Simulation summary

* InAl2GaSe6, two-dimensional structure: DFT-HSE06 theoretical VBM–CBM gap 1.18 eV
* famatinite Cu3SbS4 (I-42m), +3% (100) biaxial strain: DFT (LDA) theoretical VBM–CBM gap 0.00 eV; vs measured: unstrained Cu3SbS4 (famatinite, I-42m): band gap 0.74 eV (298 K)
* orthorhombic CaPbSn2O6 (Pmm2): DFT-r2SCAN theoretical VBM–CBM gap 1.80 eV
* hexagonal MoSeTe (P-6m2), +2.4% equibiaxial strain in (0001), other strain components zero: HSE03 theoretical VBM–CBM gap 0.54 eV
* CaAl2ZrO6 (R32): HSE06@PBE theoretical VBM–CBM gap 5.69 eV
* orthorhombic PtIrGeSi (Pmn2_1): revPBE theoretical VBM–CBM gap 0.00 eV
* Sc3GaO6 (R3), on the lattice of In3GaO6: PBE0 theoretical VBM–CBM gap 6.55 eV
* tetragonal LaYAl2O6 (P4/mmm): HSE06@PBE theoretical VBM–CBM gap 4.92 eV
* Li2TaNbO6 (R3), +2.4% biaxial strain in the (0001) plane, other dimensions held: HSE06@PBE theoretical VBM–CBM gap 5.45 eV
* rock-salt ZnO (Fm-3m): HSE06@PBE theoretical VBM–CBM gap 2.58 eV; vs measured: ZnO (P63mc): band gap 3.2 eV (bulk)
* monoclinic ZrNbMoN3 (P2_1/m), uniaxial [001] strain of -1%: DFT-PBEsol theoretical VBM–CBM gap 0.00 eV
* GeSb2Te4 (GST124), two-dimensional structure, +4% uniaxial strain along the shortest lattice vector: DFT-HSE06 (remark: doubtful: the step to a band edge, which was taken from another method's bands, may not hold here) theoretical VBM–CBM gap 0.28 eV
* orthorhombic HfSiO4 (hafnium silicate) (Cmmm): GW (G0W0@PBE) theoretical VBM–CBM gap 3.67 eV; vs measured: HfSiO4 (amorphous): band gap 6.0 eV
* 14H-silicon carbide (P3m1), +2% (0001) biaxial strain: PBE0@PBE theoretical VBM–CBM gap 3.27 eV; vs measured: unstrained SiC (phase not stated): band gap 2.86 eV (single crystal, 300 K, optical absorption)
* rhombohedral MnS (manganese sulfide) (R-3m): MS2 theoretical VBM–CBM gap 1.47 eV
* trigonal Cr2NiO3 (P-3m1): HSEsol theoretical VBM–CBM gap 0.00 eV